{"formula": "Zr2HfScN4", "sg": "P2/m", "case": "neutral point defect V_{Sc}, 32-atom simulation cell", "xc": "DFT (PBEsol)", "D(E) averaged from about 0.4 eV below to about 0.4 eV above E_F [states/eV per atom]": 0.252}
{"formula": "Ir2Nb3Ti3", "sg": "R32", "case": "neutral point defect V_{Nb}, 32-atom simulation cell", "xc": "DFT (PBEsol)", "D(E) averaged from about 0.4 eV below to about 0.4 eV above E_F [states/eV per atom]": 0.916}
{"formula": "4H-NbSe2", "sg": "P-6m2", "case": "point defect W_{Nb} (site 3 of 3), 1 out of 12", "xc": "HSE06+D3(BJ)", "D(E) averaged from about 0.4 eV below to about 0.4 eV above E_F [states/eV per atom]": 0.568}
{"formula": "Sc5S6", "sg": "C2/m", "case": "point defect Y_{Sc} (site 3 of 3), 1 out of 15", "xc": "HSE06 hybrid DFT", "D(E) averaged from about 0.4 eV below to about 0.4 eV above E_F [states/eV per atom]": 0.321}
{"formula": "GaCr2Ti2S8", "sg": "Imm2", "xc": "DFT (PBEsol)", "D(E) averaged from about 0.4 eV below to about 0.4 eV above E_F [states/eV per atom]": 0.345, "spin polarization ratio near the Fermi energy [%]": -43.53, "largest local magnetic moment (spin contribution) [Bohr magnetons]": 2.389}
{"formula": "Ni4MgAs2", "sg": "P42/mnm", "case": "neutral point defect V_{As}, 28-atom simulation cell", "xc": "DFT (PBEsol)", "D(E) averaged from about 0.4 eV below to about 0.4 eV above E_F [states/eV per atom]": 0.634}
{"formula": "In3Pt12Mn", "sg": "P4/mmm", "xc": "r2SCAN meta-GGA", "D(E) averaged from about 0.4 eV below to about 0.4 eV above E_F [states/eV per atom]": 0.667, "spin polarization ratio near the Fermi energy [%]": 8.46, "largest local magnetic moment (spin contribution) [Bohr magnetons]": 4.139}
{"formula": "Al3CuRu2", "sg": "P4/nmm", "case": "neutral point defect C_{i}, 24-atom simulation cell", "xc": "HSE12", "D(E) averaged from about 0.4 eV below to about 0.4 eV above E_F [states/eV per atom]": 0.225}
{"formula": "Sr3CaAl8", "sg": "Cm", "case": "neutral Al vacancy (site 2 of 4), 36-atom cell", "xc": "r2SCAN meta-GGA", "D(E) averaged from about 0.4 eV below to about 0.4 eV above E_F [states/eV per atom]": 0.468}
{"formula": "TiHf5C3N3", "sg": "P3m1", "xc": "HSE06 hybrid DFT", "D(E) averaged from about 0.4 eV below to about 0.4 eV above E_F [states/eV per atom]": 0.207}
{"formula": "CrO2", "sg": "Pnma", "xc": "DFT (PBEsol)", "D(E) averaged from about 0.4 eV below to about 0.4 eV above E_F [states/eV per atom]": 0.394, "spin polarization ratio near the Fermi energy [%]": 99.84, "largest local magnetic moment (spin contribution) [Bohr magnetons]": 2.054}
{"formula": "ScNi5Ga7", "sg": "Imm2", "case": "Si substituting for Ga (next to 7 Ga, 6 Ni and 1 Sc), 7.14% Si", "xc": "BEEF-vdW", "remark": "doubtful: the average over energy may be far from the value at the Fermi level itself, and can even change the other way", "D(E) averaged from about 0.4 eV below to about 0.4 eV above E_F [states/eV per atom]": 0.487}
{"formula": "IrBa", "sg": "R-3m", "case": "neutral point defect V_{Ba}, 28-atom simulation cell", "xc": "DFT (PBEsol)", "remark": "doubtful", "D(E) averaged from about 0.4 eV below to about 0.4 eV above E_F [states/eV per atom]": 1.144, "net spin magnetic moment per cell [Bohr magnetons]": 4.028}
{"formula": "Al2NiPt", "sg": "I-4m2", "case": "neutral point defect Al_{Pt}, 36-atom simulation cell", "xc": "MS2", "D(E) averaged from about 0.4 eV below to about 0.4 eV above E_F [states/eV per atom]": 0.224}
{"formula": "1T'-TaTe2", "sg": "C2/m", "case": "point defect Se_{Te} (site 3 of 3), 1 out of 18", "xc": "rVV10", "D(E) averaged from about 0.4 eV below to about 0.4 eV above E_F [states/eV per atom]": 0.429}
{"formula": "NiCr2B2", "sg": "P4/mbm", "xc": "MN15-L", "D(E) averaged from about 0.4 eV below to about 0.4 eV above E_F [states/eV per atom]": 0.670}
{"formula": "Co4Fe5Si3", "sg": "Imm2", "xc": "r2SCAN meta-GGA", "D(E) averaged from about 0.4 eV below to about 0.4 eV above E_F [states/eV per atom]": 0.350, "spin polarization ratio near the Fermi energy [%]": 19.95, "VRH shear modulus G [GPa]": 124.2, "Young's modulus (Voigt–Reuss–Hill average) [GPa]": 317.9, "largest local magnetic moment (spin contribution) [Bohr magnetons]": 2.927, "mixing enthalpy with respect to Fm-3m Fe3Si and Fm-3m Co3Si [meV atom⁻¹]": -144.2}
{"formula": "Au3PtZr2Hf2", "sg": "I4mm", "xc": "r2SCAN meta-GGA", "D(E) averaged from about 0.4 eV below to about 0.4 eV above E_F [states/eV per atom]": 0.535, "VRH shear modulus G [GPa]": 64.46, "Young's modulus (Voigt–Reuss–Hill average) [GPa]": 168.9, "mixing enthalpy with respect to P4mm HfZrAu2 and P4mm HfZrPt2 [meV atom⁻¹]": -1.377, "Poisson's ratio from the Hill-averaged bulk and shear moduli": 0.310, "v_L (polycrystal) [km/s]": 4.057}
{"formula": "La4Sn3", "sg": "I-43d", "xc": "HISS", "D(E) averaged from about 0.4 eV below to about 0.4 eV above E_F [states/eV per atom]": 0.379}
{"formula": "NiAs-type aluminum arsenide", "case": "substitutional Bi on the Al site, Bi doping level: 12.5%", "xc": "DFT (PBEsol)", "D(E) averaged from about 0.4 eV below to about 0.4 eV above E_F [states/eV per atom]": 0.246}
{"formula": "ordered TiNbGe3.5Si0.5", "sg": "C2", "case": "neutral point defect Ge_{Nb} (next to 9 Ge and 1 Si), 24-atom simulation cell", "xc": "DFT (PBEsol)", "D(E) averaged from about 0.4 eV below to about 0.4 eV above E_F [states/eV per atom]": 0.373}
{"formula": "Ba8LaYO10", "sg": "P4", "xc": "SOGGA", "D(E) averaged from about 0.4 eV below to about 0.4 eV above E_F [states/eV per atom]": 0.218}
{"formula": "HfPtGa", "sg": "P-62c", "case": "Ta substituting for Hf, 1 in 12", "xc": "MS1", "D(E) averaged from about 0.4 eV below to about 0.4 eV above E_F [states/eV per atom]": 0.326}
{"formula": "GaNiCoSc", "sg": "F-43m", "case": "neutral point defect Co_{Sc}, 32-atom simulation cell", "xc": "DFT (PBEsol)", "D(E) averaged from about 0.4 eV below to about 0.4 eV above E_F [states/eV per atom]": 0.749, "spin polarization ratio near the Fermi energy [%]": -11.70, "net spin magnetic moment per cell [Bohr magnetons]": 5.691, "largest local magnetic moment (spin contribution) [Bohr magnetons]": 1.373}
{"formula": "YCu6O8Cl", "sg": "Fm-3m", "case": "neutral Cu vacancy, 32-atom cell", "xc": "HSE06 hybrid DFT", "D(E) averaged from about 0.4 eV below to about 0.4 eV above E_F [states/eV per atom]": 0.300}
{"formula": "B2 InRh", "case": "point defect Sn_{Rh}, 1 out of 16", "xc": "HSE06 hybrid DFT", "D(E) averaged from about 0.4 eV below to about 0.4 eV above E_F [states/eV per atom]": 0.404}
{"formula": "Hf2Ti5N7", "sg": "R-3m", "xc": "TM", "D(E) averaged from about 0.4 eV below to about 0.4 eV above E_F [states/eV per atom]": 0.393}
{"formula": "AlZnCu2Se4", "sg": "I-42m", "case": "point defect Pb_{Al}, 1 out of 4", "xc": "SCAN+rVV10", "D(E) averaged from about 0.4 eV below to about 0.4 eV above E_F [states/eV per atom]": 0.454}
{"formula": "Y4SnBi2", "sg": "I-42d", "case": "neutral C interstitial, 28-atom cell", "xc": "HSE12", "D(E) averaged from about 0.4 eV below to about 0.4 eV above E_F [states/eV per atom]": 0.607}
{"formula": "HfScAs", "sg": "Pmm2", "xc": "DFT-LDA", "D(E) averaged from about 0.4 eV below to about 0.4 eV above E_F [states/eV per atom]": 0.696}
{"formula": "Y2GaSi2", "sg": "P4/mbm", "case": "neutral Si-on-Ga antisite, 30-atom cell", "xc": "HSEsol", "D(E) averaged from about 0.4 eV below to about 0.4 eV above E_F [states/eV per atom]": 0.306}
{"formula": "Pt5Zr3", "sg": "P4/mmm", "case": "point defect Ta_{Zr} (14-fold site), 1 out of 12", "xc": "DFT (PBEsol)", "D(E) averaged from about 0.4 eV below to about 0.4 eV above E_F [states/eV per atom]": 0.476}